- a Ga dangling bond (backed by two As and one O) with Si in place of the Ga near the interface of Al2O3 on cation-terminated In0.5Ga0.5As(001), 0.4 Å into the In0.5Ga0.5As from interface 1, the upper cation-terminated (001) face of In0.5Ga0.5As against Al2O3: DFT (r2SCAN) (remark: one site in one model; shallow levels aren't counted; the defect moves or rebonds away from this site) q(EF = E_VBM), In0.5Ga0.5As 1 e, stable defect charge state at EF = EC of In0.5Ga0.5As 0.00 e